crystal & symmetry & theory & remark & computed electronic band gap E$_g$ with SOC included [eV] \\
\hline
SrScSb (strontium scandium antimonide) & P4/nmm, no. 129 & r2SCAN+rVV10 & - & 0.00 \\
Co-Ni-Pt compound CoNi$_4$Pt$_3$ & P4/mmm, no. 123 & r²SCAN & - & 0.00 \\
La-Ni-Sn compound La$_3$NiSn & P6$_3$/mmc, no. 194 & r²SCAN & - & 0.00 \\
Ba-Pt-Zn compound BaPt$_2$Zn$_9$ & I4$_1$/amd, no. 141 & r²SCAN & - & 0.00 \\
HgMnSe2 & R-3m & r2SCAN+rVV10 & - & 0.00 \\
K$_3$Ce$_3$HgSe$_8$ (potassium cerium mercury selenide) & C2/m, no. 12 & r2SCAN+rVV10 & - & 0.00 \\
Ga-Sn-Bi compound GaSn$_2$Bi & P4/mmm, no. 123 & HSE06 & - & 0.00 \\
Y2MnIr2 & Immm & r²SCAN & - & 0.00 \\
La$_6$Bi$_5$Sb (lanthanum bismuth antimonide) & C2/m, no. 12 & HSE06 & - & 0.00 \\
Sr-Au-In-Ga compound Sr$_2$Au$_4$InGa$_3$ & P-4m2, no. 115 & r²SCAN & - & 0.00 \\
Ba$_2$YbAg$_5$S$_6$ (barium ytterbium silver sulfide) & C2/m, no. 12 & r²SCAN & - & 0.00 \\
MnAu4Zn3 & P4/mmm & r²SCAN & - & 0.00 \\
Na2NpI8 & C2/m & r2SCAN+rVV10 & - & 0.00 \\
Rb$_3$Na$_2$OsO$_6$ (rubidium sodium osmium oxide) & C2/m, no. 12 & r²SCAN & - & 0.06 \\
La-Pt-Au-Ga compound LaPtAuGa$_2$ & P4/nmm, no. 129 & r²SCAN & - & 0.00 \\
GaNpCl4 & R-3m & r2SCAN+rVV10 & - & 1.60 \\
La$_4$SbTeS$_2$ & Imma, no. 74 & HSE06 & - & 0.00 \\
Ba-Pt-In compound Ba$_6$PtIn$_2$ & P2$_1$/c, no. 14 & r²SCAN & - & 0.00 \\
Mo-Ni-Pt compound Mo$_2$NiPt & Pmmn, no. 59 & r²SCAN & - & 0.00 \\
Ti12Zn3Sb & Pmmm & r²SCAN & - & 0.00 \\
Cs$_4$PrAc$_3$S$_8$ (cesium praseodymium actinium sulfide) & R-3m, no. 166 & HSE06 & 4f levels left out & 3.32 \\
Ba$_2$CaPd$_3$Sb$_4$ (barium calcium palladium antimonide) & P-4m2, no. 115 & r2SCAN+rVV10 & - & 0.00 \\
Mg-Pt compound MgPt$_2$ & Pnma, no. 62 & r²SCAN & - & 0.00 \\
Sc$_3$BiSb$_2$ (scandium bismuth antimonide) & C2/c, no. 15 & HSE06 & - & 0.00 \\